Simulation summary

Formula  Case  Method  Remark  Switching barrier [meV per formula unit]
polar orthorhombic Hf0.5Zr0.5O2 (space group 29) with a cation-site Ge fraction of 3.12%  mechanically free, single SQS configuration Zr16Hf15GeO64, uniform polarization flip, spacer layers turn polar and polar layers turn into spacers  DFT (PBEsol)  not checked against measurements; another path to the same state is lower  77.9
wurtzite AlN with Nd on 8.33% of the cation sites  stress-free, one quasi-random Al44Nd4N48 cell, lowest unconstrained path found for polarization reversal in 48 formula units  DFT (r2SCAN)  not checked against measurements  60.1